Simulation summary

[r2SCAN with a full core hole] amorphous mixed oxide of indium, gallium and zinc in the atomic proportions 3:2:1, O atom (neighbours Ga at 1.83 Å (which has 3 O), Ga at 1.88 Å (4 O), Zn at 2.01 Å (4 O); 1.74 Å from the defect) at an O vacancy (charge 0; the missing O was bonded to 1 In, 1 Ga and 1 Zn; nearest metals Zn at 2.1 Å, In at 2.3 Å, Ga at 2.5 Å, Ga at 2.6 Å and Zn at 3.2 Å) (remark: such values missed their lab check; a learned potential made the glass): oxygen K-edge absorption threshold shift ΔE relative to the same atom in the absence of the defect = -0.43 eV, O K-edge XAS spectral centroid relative to that of the same atom in the absence of the defect = 0.92 eV